DFT results

amorphous In-Zn-O with In:Zn = 2:1, O atom (bonded to 3 In; 3.88 Å from the defect) at interstitial H (charge -1; as H on metal; nearest metals Zn at 1.6 Å, In at 2.1 Å, In at 3.1 Å, In at 3.6 Å and Zn at 3.6 Å) by HSE06 on r2SCAN geometries (remark: such values missed their lab check; a learned potential made the glass; usually not the lowest form at this charge; the sign means little, as η is near 1) => quadrupole coupling C_Q of ¹⁷O 4.75 MHz
amorphous InGaZnO4 of low density (5.24 g/cm³), O atom (neighbours Zn at 1.83 Å (which has 4 O), Zn at 1.95 Å (4 O), In at 2.13 Å (5 O); 2.4 Å from the defect) at interstitial H (charge -1; as H on metal; nearest metals In at 1.8 Å, In at 1.9 Å, Zn at 2.8 Å, Zn at 3.0 Å and Zn at 3.3 Å) by r²SCAN (remark: such values missed their lab check; a learned potential made the glass; usually not the lowest form at this charge; includes a lasting rearrangement of the glass) => quadrupole coupling C_Q of ¹⁷O 5.08 MHz, field-gradient asymmetry η 0.09
H-passivated Si(100)-2×1 with each dimer atom bonded to one H, reaction Si-H* + Mo(PhEt)2 → Si-Mo(PhEt)(PhEt·H)* (Mo(PhEt)2 = bis(ethylbenzene)molybdenum), lateral cell area 1.18 nm², under 10 Pa of gas by transition-state theory on rev-vdW-DF2//r2SCAN+rVV10 (remark: this method missed its lab check on sticking probabilities; a lower path may exist; a structure isn't fully relaxed; an electron probably moves on adsorption; crowded by its periodic images; the product can fall back, so it assumes a further step that takes 1 s; the saddle may be that of another motion) => log10 of the net rate per site in s⁻¹, ignoring competing reactions (150 °C) -17.6, log10 of the net rate per site in s⁻¹, ignoring competing reactions (250 °C) -17.1, log10 of the net rate per site in s⁻¹, ignoring competing reactions (350 °C) -16.8, log10 of the net rate per site in s⁻¹, ignoring competing reactions (450 °C) -16.5
a 6-atom Sb cluster on bare tetragonal W2N(001), of the β-Mo2N type, unreacted with the surface by r2SCAN+rVV10 (remark: this method missed its lab check; the program warned about an electronic state; the slab's magnetism may be an artefact; the surface is metastable, as it has a lower form) => energy of the heaped or upright form less the flat-lying form 2.19 eV
surface reaction SiClF_ads → SiCl_ads + F_ads on NiSi(111), Ni/Si termination by optB88-vdW//rev-vdW-DF2 (remark: not checked against measurements) => reaction energy (each species adsorbed separately) -0.66 eV
free-standing brookite TiO₂(001) slab with 6 cation layers, Miller indices referred to a 9.2 × 5.4 × 5.1 Å cell, 1 H₂O adsorbed per 50 Å² surface cell on each side by r2SCAN+rVV10 (remark: not checked against measurements; sensitive to the arrangement of H; the k-mesh can miss a band edge) => ionisation energy (mean of both faces) 7.62 eV, electron affinity (mean of both faces) 4.84 eV, calculated band gap (counting any surface states) 2.77 eV
β-WB (Cmcm), axes c < a < b by r2SCAN + Boltzmann transport with electron-phonon scattering (remark: this method missed its lab check on Hall coefficients for a constant mean free path) => ordinary weak-field Hall coefficient at 295 K (negative if electron-like) (field along a) -0.762 ×10⁻¹⁰ m³/C, ordinary weak-field Hall coefficient at 295 K (negative if electron-like) (field along b) -0.789 ×10⁻¹⁰ m³/C, ordinary weak-field Hall coefficient at 295 K (negative if electron-like) (field along c) -1.90 ×10⁻¹⁰ m³/C, ordinary weak-field Hall coefficient at 295 K (negative if electron-like) (averaged over directions) -1.15 ×10⁻¹⁰ m³/C, phonon-limited Hall mobility at 295 K (from the means over directions) 9.0 cm²/(V s)
amorphous HfF₄ (a-HfF₄), reaction Hf* + 4 F* + 3 HCl(g) → Hf vacancy + HfFCl3(g) + 3 HF(g) at a top Hf atom (originally bonded to 6 F), surface unit cell of 1.39 nm² by rev-vdW-DF2//r2SCAN+rVV10 (remark: r2SCAN+rVV10 missed its lab check on which materials etch; one site of one small amorphous model) => overall reaction energy per atom removed 2.86 eV
α-quartz SiO₂, pair made of a C atom occupying an O lattice site and a Sn atom occupying a Si lattice site, C1 geometry, q = -1 by PBEsol at r2SCAN's lattice => bond length C-Si (at the defect) 1.797 Å
Mo (#229), Br interstitial, most favorable site, Br coordination: 5 Mo, host Mo off-lattice by r²SCAN => shortest Br-Mo distance 2.24 Å, distance of Br from the nearest ideal Mo site (a vacated one) 1.36 Å
amorphous Ga-Zn oxide (Ga:Zn = 1:5), Zn atom (bonded to 4 O at 1.96 to 2.03 Å) (the higher in coupling of 2 such), defect-free, quenched sample 1 by r2SCAN with semicore states (remark: such values missed their lab check; a learned potential made the glass) => quadrupole coupling C_Q of ⁶⁷Zn 44.9 MHz
In-Ga-Zn oxide (amorphous, 2:1:1 metal atomic ratio), O atom (of a hydroxyl; neighbours Zn at 1.97 Å (which has 4 O), Zn at 2.02 Å (4 O), In at 2.24 Å (6 O); H at 1.006 Å; 1.01 Å from the defect) at interstitial H (charge +1; as a hydroxyl; nearest metals Zn at 2.2 Å, Ga at 2.4 Å, Zn at 2.4 Å, In at 2.6 Å and In at 2.8 Å), convolved with a 1 eV broadening function, energies calibrated on the observed peak of ZnO by r2SCAN with half a core hole (remark: not checked against measurements; a learned potential made the glass) => peak cross-section of the O K-edge absorption (the only peak) 1.56 Mb
the reaction Al(CH3)3Cl* + Rh(PF3)2* → Rh(CH3)(PF3)2* + Al(CH3)2Cl* on Rh(211) by optB88-vdW//rev-vdW-DF2 (remark: the same calculation in rev-vdW-DF2 missed its lab check; a pose with a barely broken bond is lower; only an estimate, as no saddle converged) => activation barrier from the separately adsorbed reactants 1.02 eV
gaseous Cp⁻, singlet, anion of: cyclopentadienyl radical by ωB97X-D3(BJ) => zero-point energy 2.140 eV
reaction Mo((CH3)3CN)2(N(CH3)2)* → Mo((CH3)3CN)(N(CH3)2)* + (CH3)3CN* on Mo/N-terminated β-Mo2N(001) by rev-vdW-DF2 (remark: this method puts whole depositions too far uphill; the program warned about an electronic state) => reaction energy (each species adsorbed separately) -0.05 eV
fluorinated monoclinic HfO₂(1̄11) surface at a F coverage of 18.3 nm⁻², ligand transfer F* + BCl3 → Cl* + BFCl2, which hands Cl to a top Hf atom (originally bonded to 5 F and 3 O; already with 1 Cl in place of as many F), surface unit cell of 1.31 nm² by r2SCAN+rVV10 (remark: not checked against measurements; a surface atom is also pulled from its site; the starting surface has a lower form; the surface is metastable, as it has a lower form) => reaction energy (from the separated reactants to the separated products) 0.43 eV, reaction energy (from the separated reactants to the adsorbed products, before desorption) -0.29 eV, desorption energy of the gaseous product 0.72 eV